Calculated properties

crystal, space group, system, experiment, method, remark, result
orthorhombic PtZrSi2, "Pmn2_1, #31", -3% biaxial strain in the (001) plane, -, PBEsol, -, maximum distance from Zr to its first-shell neighbors 3.545 Å; out-of-plane strain ε_⊥ for the (001) orientation 3.712 %
trigonal NbTaN2, "P3m1, #156", at 10 GPa, -, r²SCAN, -, ΔV/V_0 -3.807 %
tetragonal MoW3O12, "P4/mmm, #123", -1% biaxial strain in the (001) plane, -, SevenNet-0 (machine-learned potential), -, V/N 14.1 Å3/atom
orthorhombic SnO, "Pmn2_1, #31", at 2 GPa, SnO (P4/nmm) at ambient pressure: smallest direct gap 2.27 eV, SCAN, -, "calculated direct gap E_g,dir 2.111 eV"
hexagonal CdHg3, "P6_3/mmc, #194", -, -, PBE, doubtful, "near-Fermi-level density of states (DOS, window half-width ≈ 0.2 eV) 0.307 states/eV per atom"
Al2AsP, R3m, -, -, PBE, -, V/N 22.2 Å3/atom
tetragonal TiSiC2, "P-4m2, #115", -, -, r2SCAN+rVV10, -, calculated band gap 0.80 eV
trigonal Al2Ga4P3As3, "P3m1, #156", -0.5% uniaxial strain along [11-20], -, r²SCAN, doubtful, electron effective mass m* 0.15 m_0